PBEsol+SOC run on layered LiNbO2, Sb_{Li}, 1 of 8 replaced finished: total spin magnetic moment of the cell = 1.989 μB, highest spin moment of any atom = 0.495 μB, max. abs. orbital moment on a single atom = 0.008 μB
PBEsol run on ZrRu2Sn (No. 123), neutral Sn_{Zr}, 32-atom host supercell, chemical potentials taken from the elemental phases finished: formation energy = 1.6 eV
r2SCAN+rVV10 run on Ta2Mo2Se5Te3 (P3m1), P substituting for Te (site 1 of 3), 1 in 9 finished: mean density of states in a window of roughly ±0.4 eV centred on EF = 0.321 states/eV per atom, spin polarisation of the electronic states near the Fermi level = 6.09 %, total spin magnetic moment of the cell = 3.971 μB, highest spin moment of any atom = 0.425 μB
HSE06 run on HfNbSn(001) surface (No. 139), film thickness 7.6 Å (remark: doubtful: it includes the strain energy of another functional's geometry) finished: surface energy per unit area = 1.2 J m-2
HSE06+D3(BJ) run on AsNbO4 (No. 2), neutral Nb_{i}, 36 atoms/cell (remark: doubtful) finished: computed maximum gap around the Fermi energy = 1.724 eV
LDA run on Ni2Zr2Ge3(010) surface (No. 63), film thickness 8.5 Å finished: mean density of states in a window of roughly ±0.2 eV centred on EF = 0.742 states/eV per atom
r2SCAN+D3(BJ)-ATM run on ScCu2Si (No. 63) finished: computed energy band gap = 0.0 eV
PET-MAD-S 1.6 (machine-learned potential) run on Mg3Zr4(001) surface (No. 139), film thickness 16.9 Å finished: surface energy per unit area = 0.8 J m-2
r2SCAN run on Al2S2Se (No. 109) finished: hole conductivity effective mass (directional harmonic mean) = 1.915 m₀, VRH shear modulus G = 22.82 GPa, polycrystalline Young's modulus (Hill) = 55.62 GPa, single-crystal elastic constant C11 = 80.32 GPa, single-crystal elastic constant C12 = 11.16 GPa, single-crystal elastic constant C13 = 15.06 GPa
r2SCAN run on Ta2NbO6 (P42/mnm), neutral Ta vacancy, 36-atom cell, from the pure elements finished: formation energy = 1.8 eV
r2SCAN run on GaAl4N2P3 (No. 119) finished: computed direct gap Eg,dir = 0.237 eV
HSEsol run on Sr2Rh3Sb4(001) surface (No. 69), film thickness 13.3 Å finished: mean density of states in a window of roughly ±0.2 eV centred on EF = 0.479 states/eV per atom
r2SCAN run on YWO4 (Cmmm), neutral O vacancy (3-fold site), 24-atom cell (remark: doubtful: the result may have an error that comes from the set-up or the analysis) finished: avg. 1NN radial relaxation around the defect (+ outward, − inward) = 0.345 angstrom
LDA run on Cs2TlMnCl6 (No. 225), neutral V_{Cl}, 40 atoms/cell finished: mean density of states in a window of roughly ±0.4 eV centred on EF = 0.153 states/eV per atom, spin polarisation of the electronic states near the Fermi level = 98.77 %, total spin magnetic moment of the cell = 17 μB, highest spin moment of any atom = 4.400 μB
HSE06 run on AuAgF6 (No. 149), Cl_{F}, 1 of 18 replaced finished: computed maximum gap around the Fermi energy = 2.251 eV, computed ε(lowest unoccupied) − ε(highest occupied) = 2.251 eV
r2SCAN run on Ta6Mo (No. 139), vanadium dopant on a Ta site (site 2 of 3), 1 of 30 replaced finished: energy of substitution = 0.2 eV
r2SCAN run on Li3TaO4 (No. 12), neutral V_{Ta}, 48-atom host supercell, chemical potentials taken from the elemental phases finished: formation energy = 17.1 eV
HSE06 run on Pt3Pd3Zn (P63/m) finished: mean density of states in a window of roughly ±0.4 eV centred on EF = 0.952 states/eV per atom
r2SCAN run on Pb4MgTe2SSe2 (No. 107) finished: computed energy band gap = 0.6 eV
PBEsol+DMFT run on MnPt14Pd (No. 123), neutral Pd_{Pt} (site 2 of 5), 32 atoms/cell finished: largest lasting magnetic moment of any d shell in the paramagnetic regime = 3.992 μB, maximum instantaneous local moment of a d shell = 4.086 μB
SevenNet-l3i5 (machine-learned potential) run on TiCoAs (No. 62) finished: cell volume per atom = 14 A^3/atom
SevenNet-0 (machine-learned potential) run on InAl2NP2(100) surface (No. 44), film thickness 9.4 Å finished: surface energy per unit area = 0.7 J m-2
r2SCAN run on beta-PdCu, Ge_{Cu}, 1 of 16 replaced finished: energy of substitution = -1.9 eV
PBEsol run on LuScV3O8 (No. 8) finished: E_f = -2.9 eV/atom